{"formula": "MgAg2TeSe4", "sg": "Cmmm, #65", "xc": "SCAN+rVV10", "density of states within about 0.4 eV of the Fermi energy [states/eV per atom]": 0.504}
{"formula": "ordered TaMoS3.5Te0.5", "sg": "P3m1, #156", "xc": "SCAN+rVV10", "density of states within about 0.4 eV of the Fermi energy [states/eV per atom]": 0.353}